DFT results

PtSn, (10-10) film, about 7 Å thick, with Pb for the outermost Sn
functional: optB88-vdW
DOS within ~0.2 eV of E$_{F}$: 0.843 states/eV per atom

Ru$_{2}$Al$_{3}$, (001)-oriented slab, roughly 7 Å in thickness, outermost Al sites occupied by Co
functional: GGA-PBEsol
DOS within ~0.2 eV of E$_{F}$: 1.627 states/eV per atom
degree of spin polarisation around E$_{F}$: -33.72 %
highest spin magnetic moment among all atomic sites: 1.984 μB